Calculated properties

formula, symmetry, case, method, result, experimental value
LiAuI₂, "P3₂21, trigonal", -, r2SCAN+rVV10, mean atomic volume 32.1 Å^3/atom, -
ScNiSi, "C2/m, monoclinic", -, r2SCAN, magnetic moment 0.00 μB per atom, -
TlCuO, "P4/nmm, tetragonal", -, r2SCAN+rVV10, formation enthalpy -0.49 eV/atom, -
Li2GeBr4, P4/mmm, -, r2SCAN+rVV10, mass per unit volume 4.03 g/cc; energy relative to the most stable decomposition products 79 meV per atom; cohesion energy 3.04 eV/atom, -
WGaB, "Cmcm, orthorhombic", -, r2SCAN, B_0 246 GPa, -
GdCo₂Ni₄Si₄, "Amm2, orthorhombic", -, r2SCAN, mean atomic volume 12.4 Å^3/atom, -
BaMnGe, "P4/nmm, tetragonal", -, r2SCAN, magnetic moment 0.00 μB per atom, -
Zr₂Cu₂Pb, "P4/mbm, tetragonal", -, r2SCAN, mass per unit volume 9.25 g/cc; energy relative to the most stable decomposition products 59 meV per atom; cohesion energy 4.63 eV/atom; N(E_F) 0.46 per eV per atom, -
LaCu₃Mn₄O₁₂, "P1, triclinic", -, r2SCAN, magnetic moment 0.50 μB per atom, -
LiCrBr₃, "R3c, rhombohedral", -, r2SCAN+rVV10, mass per unit volume 4.27 g/cc; energy relative to the most stable decomposition products 41 meV per atom; cohesion energy 3.21 eV/atom; N(E_F) 0.23 per eV per atom, -
Ce₂MgNi₂, "P4/mbm, tetragonal", -, r2SCAN, mean atomic volume 20.4 Å^3/atom, -
Ba₂MgMoO₆, "P3̄m1, trigonal", -, r2SCAN, formation enthalpy -2.87 eV/atom, -
γ-MnP₄, -, -, r2SCAN, calculated smallest direct gap 0.75 eV, "MnP4 (monoclinic 8-layer (8L), C2/c): band gap 0.28 eV (single crystal, thermal gap, twice the resistivity activation energy, resistivity vs temperature)"
LuScSnI2, P2/m, -, r2SCAN, magnetic moment 0.00 μB per atom, -
Co₂H₃, "C2/m, monoclinic", -, r2SCAN, formation enthalpy 0.15 eV/atom, -
Th₂N₂Te, "I4/mmm, tetragonal", -, HSE06, formation enthalpy -1.98 eV/atom, -
Ti₂CSe, "P6₃/mmc, hexagonal", -, PBE, formation enthalpy -1.08 eV/atom, -
MgFeMo₂O₈, "P1, triclinic", -, r2SCAN+U, mean atomic volume 12.9 Å^3/atom, -
Sc₂FeCo₃, "R3̄m, rhombohedral", -, PBE, mass per unit volume 6.44 g/cc; cohesion energy 5.05 eV/atom; N(E_F) 0.87 per eV per atom, -
FeGa₂Se₄, "I4̄, tetragonal", -, r2SCAN+rVV10, mass per unit volume 5.07 g/cc; energy relative to the most stable decomposition products 14 meV per atom; cohesion energy 3.71 eV/atom, -
PbGeF₈, "C2/m, monoclinic", -, r2SCANh, mean atomic volume 13.7 Å^3/atom, -
BiCoO₃, "Pnma, orthorhombic", no spin, r2SCAN+U, mass per unit volume 9.61 g/cc, -
Bi₄NiCoO₈, "P4/n, tetragonal", -, r2SCAN, formation enthalpy -1.22 eV/atom, -
W₂MoSi₆, "C2/m, monoclinic", -, PBE, mean atomic volume 13.6 Å^3/atom, -
Zr₃Nb₂Si₃C, "P6₃/mcm, hexagonal", -, r2SCAN, formation enthalpy -0.94 eV/atom, -
Ge₂H₆BrCl, "Cm, monoclinic", -, HSE06, calculated smallest direct gap 5.68 eV, -
NiTa2Se5, Cmcm, -, r2SCAN+rVV10, mass per unit volume 7.65 g/cc; energy relative to the most stable decomposition products -25 meV per atom; cohesion energy 5.22 eV/atom; N(E_F) 0.183 per eV per atom, -
AgSr₂FeO₆, "R3̄, rhombohedral", -, "the learned potential PET-OMATPES, at its own relaxed structure and not DFT's", V_0 (MLIP-relaxed structure) 12.24 Å^3/atom; MLFF-predicted E_form after MLFF relaxation -1.741 eV/atom; energy relative to competing phases from a machine-learning potential at its own optimized geometries 92 meV per atom, -
PbBrF, "C2/m, monoclinic", -, HSE06, calculated electronic band gap 4.10 eV, -
Y3Sc2Al5B20, Cmmm, -, r2SCAN, mass per unit volume 3.97 g/cc; energy relative to the most stable decomposition products 14 meV per atom; cohesion energy 5.94 eV/atom; N(E_F) 0.12 per eV per atom, -
Li₂Ba₂MnO₄F₃, "P4̄2₁m, tetragonal", -, r2SCAN, highest magnetic moment on any atom 1.48 μ_B; μ_0M 0.00 T; energy by which FM order is favored over the best competing order -1 meV per magnetic atom, -
Cs2HfBr4F2, I4/mmm, -, r2SCAN+rVV10, modulus of elasticity in shear 7 GPa; Young's modulus E 18 GPa, -